We ran HSEsol on LiTiPtAl in F-43m and found that its computed band gap is 1.67 eV.